## In2SeBr4 (I4/mmm)
DFT-HSE06 results
maximum phonon frequency at Γ (simulation cell): 164.8 cm^-1